Calculated properties

Task: estimate the PET-OMAD-S (machine-learned potential) result for ordered MgS₀.₅Te₀.₅ (space group P3m1) (+2.4% (112̄0) biaxial strain) (remark: without LO-TO splitting).
Answer: highest phonon wavenumber at q = 0 (without LO–TO splitting) 330 cm⁻¹